First-principles data

Q: What does r2SCAN with HSE06 band edges give for a calcium vacancy in Ca1 F4 Sr1 [R-3m] (remark: further charges may be stable)?
A: The ZPL energy for electron capture by the -1 charge state is 5.50 eV, the lattice reorganization energy λ (e⁻ capture, initial q = -1) is 2.81 eV, the average phonon energy for electron capture in charge state -1 is 48 meV, the lower-bound estimate of the Huang–Rhys parameter S for electron trapping in charge state -1 is 58.1, the classical electron capture barrier ΔE_b (initial charge -1) is 0.65 eV and the vertical emission energy for radiative electron capture by the -1 state is 2.70 eV.

Task: estimate the r2SCAN with HSE06 band edges result for a promethium-for-yttrium substitution in yttrium oxyfluoride [Pnma] (remark: further charges may be stable).
Answer: non-4f unpaired-electron count for net charge 0 0.00, non-4f unpaired-electron count for net charge -1 1, non-4f unpaired-electron count for net charge -3 1 and non-4f unpaired-electron count for net charge -4 0.00

Q: What does hybrid DFT (HSE06) give for the (11-1) surface of BaMoO3(SeO3) [P21/c] (ending in O over BaOSe and O, from the bulk band edges)?
A: The ionization potential (IP) is 7.21 eV.

Task: estimate the hybrid DFT (HSE06) result for La5 Li5 N12 Si4(1 0 1) [P-4b2] (LaN₂ (out of LiLaSiN₂) termination above LiN, from the bulk band edges).
Answer: electron affinity (EA) 0.55 eV

Q: What does DFT (r2SCAN) give for a neutral oxygen vacancy in Ca1 Li1 O9 P3 [P-1] (Wyckoff 2i, x = 0.48, y = 0.24, z = 0.58, oxygen-rich growth)?
A: The E_f is 4.27 eV.

Q: What does r2SCAN+rVV10 give for Mn1 Nb1 S5(2 0 1) [P2₁/m] (a half-occupied layer of S termination above 2 S, a half-occupied layer of S and S)?
A: The vertical relaxation of surface sulfur (negative towards the centre of the slab) is 0.05 Å.

Q: What does hybrid DFT (HSE06) give for Ca2 Hf1 S4(2 0 1) [Cmmm] (S termination above Ca₂HfS₂, from the bulk band edges)?
A: The electron affinity (EA) is 3.17 eV.

Q: What does DFT (r2SCAN) give for a dilute Si impurity in N3 O1 Ti4 [Pm-3m] (remark: it replaces Ti)?
A: The solution enthalpy at the solid solubility limit is 3.56 eV and the volume change is -2.4 Å³ per solute atom.

Q: What does DFT (r2SCAN) give for Ba2 O11 Te2 V2(1 0 0) [P2₁/m] (2 O termination above 2 Ba)?
A: The calculated energy gap at the surface is 3.45 eV.

Q: What does r2SCAN with HSE06 band edges give for a barium-for-cesium substitution in Al3 Cs2 F12 Li1 [R-3m] (growth conditions giving the lowest defect formation energy)?
A: The midgap formation energy is -0.95 eV.

Q: What does r2SCAN with HSE06 band edges give for an indium vacancy in In6 Mo1 O12 [R-3] (remark: further charges may be stable)?
A: The number of unpaired electrons per defect of charge +2 is 1 and the number of unpaired electrons per defect of charge -3 is 0.00.

Task: estimate the r2SCAN+rVV10 with HSE06 band edges result for a mercury vacancy in Ag2 Hg1 S2 Sn1 Te2 [C2].
Answer: ZPL energy for electron capture by the -1 charge state 0.34 eV, lattice reorganization energy λ (e⁻ capture, initial q = -1) 0.15 eV, average phonon energy for electron capture in charge state -1 16 meV, lower-bound estimate of the Huang–Rhys parameter S for electron trapping in charge state -1 9.3 and classical electron capture barrier ΔE_b (initial charge -1) 0.06 eV

Q: What does DFT (r2SCAN) give for interstitial tin diffusion in zinc-blende indium(III) phosphide (+2 charge state)?
A: The three-dimensional diffusion barrier is 0.94 eV.

Q: What does r2SCAN with HSE06 band edges give for interstitial H in Mg2B2O5 [P-1] (in the growth that favours it most)?
A: The formation energy E_f of the defect with charge +1 for a Fermi level at the top of the valence band is -2.07 eV and the formation energy E_f of the defect with charge -1 for a Fermi level at the top of the valence band is 6.48 eV.

Q: What does r2SCAN with HSE06 band edges give for a zirconium-for-terbium substitution in Li1 Se2 Tb1 [R-3m] (remark: further charges may be stable)?
A: The spectral width of the emission at T = 300 K (h⁺ capture, initial q = 0) is 0.33 eV.

Q: What does DD-RSH-CAM give for an aluminum-for-magnesium substitution in Cd1 Mg2 S3 [Fdd2] (8a (0, 0, 0))?
A: The transition level ε(+/0) measured from the VBM is 4.40 eV and the transition level ε(+/0) measured down from the CBM is 0.07 eV.